Calculated properties

## Ti$_{2}$HfBa$_{3}$O$_{9}$ (Pmm2), biaxial ε$_{∥}$ = +0.8%, (001) plane
DFT (PBE) results
mean electron mass: 0.83 electron masses

## HfAl$_{2}$SrO$_{6}$ (P4/mmm), at p = 6 GPa
DFT (PBEsol) results
mean electron mass: 0.55 electron masses

## TaScO$_{4}$ (P$\bar{4}$m2), at the lattice parameters of YTaO$_{4}$
DFT (PBE) results
remark: doubtful
mean electron mass: 0.68 electron masses

## FeBi$_{2}$ScO$_{6}$ (R3)
DFT (PBE) results
remark: doubtful
mean electron mass: 3.80 electron masses

## ordered Ga$_{0.75}$Al$_{0.25}$N (Pm), strained +1.5% in shear between [010] and [001]
DFT (PBEsol) results
mean electron mass: 0.21 electron masses

## cubic perovskite HfSrS$_{3}$
DFT (PBE) results
mean electron mass: 0.23 electron masses

## double perovskite Cs2AgInF6 (Fm-3m), +1.5% uniaxial strain along [001]
GLLB-SC results
mean electron mass: 0.50 electron masses

## HgTiO3 (R-3c), +2% uniaxial strain along [1-100], other dimensions held
DFT (PBEsol) results
mean electron mass: 0.42 electron masses

## cubic ZrCaO$_{3}$ (Pm$\bar{3}$m), at p = 1.5 GPa
RPBE results
mean electron mass: 0.53 electron masses

## RbCaBr2I (Pmma)
r2SCAN+D4 results
mean electron mass: 0.37 electron masses

## cubic HfSrO$_{3}$ (Pm$\bar{3}$m)
DFT (PBE) results
mean electron mass: 0.49 electron masses

## Zn$_{2}$MgO$_{3}$ (C2/m), ε_[100] = -0.8%, uniaxial
DFT (PBEsol) results
mean electron mass: 0.24 electron masses